formula  symmetry  case  functional  remark  result
AlI on Al-terminated θ-CuAl2(001)  -  -  detailed balance with unit sticking on optB88-vdW//rev-vdW-DF2  the same calculation in rev-vdW-DF2 missed its lab check on binding energies  log10 of the desorption rate constant in s⁻¹ (200 °C) -3.1; log10 of the desorption rate constant in s⁻¹ (300 °C) 0.2; log10 of the desorption rate constant in s⁻¹ (400 °C) 2.5
amorphous In-Ga-Zn oxide (In:Ga:Zn = 3:1:2)  -  O atom (bonded to 2 In and 1 Ga; 2.68 Å from the defect) at interstitial H (charge -1; as a hydroxyl; nearest metals Zn at 2.5 Å, Ga at 2.9 Å, In at 2.9 Å, Ga at 2.9 Å and In at 3.0 Å)  LAK on r²SCAN geometries  such values missed their lab check; a learned potential made the glass; it may ionize in a larger cell; metals trap two of the electrons, and in HSE06 such forms are almost never as stable as charge +1  quadrupole coupling C_Q of ¹⁷O 4.02 MHz
Br + W system (two neutral atoms in free space)  -  lowest electronic state found  scalar-relativistic r²SCAN  -  energy of the next electron configuration found above the lowest (1.8 Å apart) 0.13 eV; energy of the next electron configuration found above the lowest (2 Å apart) 0.60 eV; energy of the next electron configuration found above the lowest (2.2 Å apart) 0.97 eV
vitreous Ga2O3  -  one He atom, at one cell's lowest site, centred 2.3 Å from the nearest atom of the undisturbed glass, closest contact He to O 2.38 Å  PBE0-D3(BJ) on r²SCAN+rVV10 geometries  not checked against measurements; a learned potential made the glass  solution energy (from the free gas, negative if bound) 0.19 eV
wurtzite AlN with Ca on 8.33% of the cation sites and Si on 8.33% of the cation sites  -  (0001) film at -2% biaxial strain, one quasi-random Al40Ca4Si4N48 cell  r²SCAN+rVV10  -  mean Born effective charge of Al (perpendicular to c) 2.54 e; mean Born effective charge of Al (along c) 2.68 e; mean Born effective charge of Ca (perpendicular to c) 2.19 e; mean Born effective charge of Ca (along c) 2.22 e; mean Born effective charge of Si (perpendicular to c) 3.10 e; mean Born effective charge of Si (along c) 3.31 e
SnF4(001)  -  reaction Sn* + F* + Hhfac(g) → Sn(hfac)* + HF(g) at a top Sn atom (originally bonded to 6 F), 1.65 nm² cell  rev-vdW-DF2//r²SCAN+rVV10  not checked against measurements  reaction energy of the ligand's uptake 0.14 eV
hydrogen-assisted abstraction MoF6* + H* → MoF5* + HF* on Mo(110) precovered with 5.3 H per nm²  -  1.12 nm² cell  harmonic transition-state theory on r²SCAN+rVV10//rev-vdW-DF2  the same calculation in rev-vdW-DF2 missed its lab check on clean surfaces' barriers; only an estimate, as no saddle converged; may be too fast, as any rise to the separated fragments isn't counted; further bonds break past the saddle  log10 of the forward rate constant in s⁻¹ (200 °C, per site at unit coverages) 3.7; log10 of the forward rate constant in s⁻¹ (300 °C, per site at unit coverages) 5.4; log10 of the forward rate constant in s⁻¹ (400 °C, per site at unit coverages) 6.6
4H-SiC  P63mc, No. 186  F substituting for C paired with B substituting for Si (F_C–B_Si), 4H polytype, charge +2, on the Si site with 4 C at 1.88 to 1.89 Å and the C site with 4 Si at 1.88 to 1.90 Å, atom: F with 3 Si at 1.93 to 2.33 Å, part of the defect  PBEsol ΔSCF on r²SCAN geometries  such values missed their lab check, which had only other elements  core-level F 1s binding-energy shift (relative to F on C's site at charge +1) 0.49 eV
unpassivated Rh(111) surface  -  reaction Hf(NMe2)4 → Hf(NMe2)3* + NMe2* (dissociative adsorption), 0.99 nm² cell  rev-vdW-DF2//r²SCAN+rVV10  r2SCAN+rVV10 missed its lab check on barriers; a higher saddle may lie on the way; crowded by its periodic images; its electronic state is in doubt; r2SCAN+rVV10's magnetism here may be an artefact  activation barrier (from the adsorbed state) 0.78 eV; transition-state energy (relative to the separated reactants) -2.50 eV; reverse barrier 0.10 eV; overall barrier (largest rise from any state to a later one) 0.78 eV
amorphous Al2O3 with 7.2 OH per nm²  -  reaction O-H* + MoF6 → O-MoF5* + HF at a full inhibitor layer of ethanol (bound by EtOH + OH* → C2H5O* + H2O; 5.4 per nm²), 1.11 nm² cell  rev-vdW-DF2//r²SCAN+rVV10  not checked against measurements; one patch of a glass that a learned potential made; the slab has a lower form  reaction energy (from the separated reactants to the separated products) -0.21 eV
Mo_n cluster (n = 4) adsorbed on a 1T-phase SnS2 monolayer  -  unreacted with the surface  r²SCAN+rVV10  this method missed its lab check; rests on an intact structure that is metastable against reacting with the surface; the flat form isn't level  energy of the heaped or upright form less the flat-lying form -1.39 eV
(La, Ga)-codoped Hf0.5Zr0.5O2 in the antipolar Pbca structure (3.12% and 3.12% cation substitution, respectively, with compensating vacancies at 1.56% of O sites)  -  stress-free, one quasi-random Hf15Zr15LaGaO63 cell  r²SCAN+rVV10  -  volume per cation site 33.35 Å³
clean Si-Co-Si trilayer-terminated CoSi2(111)  -  O atom (in C2F3O; bonded to C, and to Si of the surface) of reacted CF3COOH (split into OH (on Co and Si) and C2F3O (on Co and Si)), coverage 0.91 per nm²  RPBE ΔSCF on r²SCAN+rVV10 geometries  its lab check passed, but had no case like this; other products may be lower  core-level O 1s binding energy (from the Fermi level, calibrated to one measured line) 531.75 eV
sublimation Ta2(OiPr)8(OMe)2(s) → Ta2(OiPr)8(OMe)2(g)  -  molecular crystal, space group P-1, 1 formula unit per primitive cell  rev-vdW-DF2  this method missed its lab check on differences between like compounds  change in zero-point energy on sublimation -1.7 kJ/mol
face-centered cubic Ir  -  Fe on a lattice site (Fe_Ir)  RPBE  the same calculation in PBEsol missed its lab check  isotropic principal value of the elastic dipole (positive if it expands the crystal) -4.0 eV
In-Ga-O in the amorphous phase (In:Ga at. ratio 3:1)  -  O atom (bonded to 2 In and 1 Ga at 1.93 to 2.18 Å), defect-free, quenched sample 4  HSE06 on r²SCAN geometries  such values missed their lab check; a learned potential made the glass  quadrupole coupling C_Q of ¹⁷O 3.86 MHz